At the r2SCAN ΔSCF on r2SCAN+rVV10 geometries level, an F atom (bonded to Ga; accepting an H bond from O; one of 2 alike) of intact adsorbed GaF3 on hydroxylated α-cristobalite SiO2(101) (single silanols, 4.9 OH/nm²) (adsorption density 0.61 nm⁻²) (remark: not checked against measurements) shows an E_B(F 1s) − E_B(F 1s, F bonded to Ga in GaF3 gas) of -1.56 eV, a F 1s CLS in the initial-state approximation, relative to F bonded to Ga in isolated GaF3 molecules of -0.70 eV and a core-hole screening part of the F 1s CLS relative to F bonded to Ga in an isolated GaF3 molecule of -0.86 eV.

According to r2SCAN ΔSCF on r2SCAN+rVV10 geometries, an F atom (bonded to Cl, and to Hf of the surface) of intact adsorbed ClF3 on amorphous HfO2 with 6.7 OH groups/nm² (adsorption density 0.84 nm⁻²) (remark: not checked against measurements; one small patch, and a learned potential made the glass; at best metastable, as a reacted form is lower; less sure, as electrons probably drifted into a level that the hole pulls down) has a F 1s XPS chemical shift with respect to the F atom of gas-phase ClF3 that is bound to Cl and lies 1.71 Å from its non-hydrogen neighbour of -3.30 eV and a final-state (screening) part of the F 1s shift (relative to F bonded to Cl in gaseous ClF3, 1.71 Å from its heavy neighbour) of -2.12 eV.

At the HSE06 ΔSCF on r2SCAN+rVV10 geometries level, an F atom (in C2HF3O2; bonded to C; one of 3 alike) of reacted CF3COOH (inserted into a surface Si-Si bond) on Si(100)-(2×1), with one H on each dimer atom (coverage 0.85 per nm²) (remark: not checked against measurements; other products may be lower) shows an E_B(F 1s) − E_B(F 1s, F bonded to C in CF3COOH gas) of -1.93 eV.

According to r2SCAN ΔSCF on r2SCAN+rVV10 geometries, an F atom (bonded to Hf; accepting an H bond from O; one of 3 alike) of intact adsorbed HfF4 on (0001)-oriented α-Al2O3 with its surface hydroxylated to 15.3 bridging OH per nm² (adsorption density 0.73 nm⁻²) (remark: not checked against measurements) has an E_B(F 1s) − E_B(F 1s, F bonded to Hf in HfF4 gas) of -4.37 eV, a F 1s CLS in the initial-state approximation, relative to F bonded to Hf in isolated HfF4 molecules of -3.23 eV and a core-hole screening part of the F 1s CLS relative to F bonded to Hf in an isolated HfF4 molecule of -1.14 eV.

According to PBEsol ΔSCF on r2SCAN+rVV10 geometries, an F atom (bonded to C; F-C 1.34 Å; one of 3 alike) of intact adsorbed hexafluoroacetylacetone (enol) on adsorbate-free Ru (0001) facet (adsorption density 0.99 nm⁻²) (remark: not checked against measurements) has a core-level F 1s binding-energy shift (relative to F bonded to C in gaseous Hhfac, 1.34 Å from its heavy neighbour, after adding the adsorbate-free surface's work function) of -1.92 eV.

At the r2SCAN ΔSCF on r2SCAN+rVV10 geometries level, an F atom (bonded to C; one of 6 alike) of intact adsorbed hexafluorobutadiene on adsorbate-free Ir (111) facet (adsorption density 0.98 nm⁻²) (remark: not checked against measurements) shows a shift in fluorine 1s binding energy, referred to the vacuum level by adding the adsorbate-free surface's work function, from that of C-bonded F lying 1.31 Å from its heavy neighbor in C4F6 vapor of -4.06 eV, an initial-state part of the F 1s shift (relative to F bonded to C in gaseous C4F6, 1.31 Å from its heavy neighbour, after adding the adsorbate-free surface's work function) of -1.42 eV and a final-state (screening) part of the F 1s shift (relative to F bonded to C in gaseous C4F6, 1.31 Å from its heavy neighbour, after adding the adsorbate-free surface's work function) of -2.64 eV.

According to HSE06 ΔSCF on r2SCAN+rVV10 geometries, an F atom (in F4W; bonded to W; one of 3 alike) of reacted WF6 (split into F4W (on N and Si) and 2 × F (on Si)) on clean β-Si3N4(0001) surface (adsorption density 0.67 nm⁻²) (remark: not checked against measurements; the surface is metastable, as it has a lower form; other products may be lower; less sure, as electrons probably drifted into a level that the hole pulls down) has an E_B(F 1s) − E_B(F 1s, F bonded to W in WF6 gas) of -1.22 eV.

According to PBEsol ΔSCF on r2SCAN+rVV10 geometries, an F atom (in C4F5; bonded to C, and to Ti of the surface) of reacted hexafluorobutadiene (split into C4F5 (on Ti) and F (on Ti)) on pristine TiN(100) (adsorption density 0.86 nm⁻²) (remark: not checked against measurements; other products may be lower) has a shift in fluorine 1s binding energy, referred to the vacuum level by adding the adsorbate-free surface's work function, from that of C-bonded F lying 1.35 Å from its heavy neighbor in C4F6 vapor of -3.43 eV.